DFT results

* Sr2NbInO6 (space group Fm-3m, no. 225), pressure: 3 GPa: PBE calculated minimum vertical band gap 3.732 eV
* GaAlN2 (space group P4/mmm, no. 123), uniaxial strain ε = -3% along [001]: PW91 calculated minimum vertical band gap 1.773 eV
* Ba2PbSnCl8 (space group P4mm): HSE06@PBE calculated minimum vertical band gap 4.012 eV
* Au2O3 (space group Fdd2): PBEsol calculated minimum vertical band gap 1.185 eV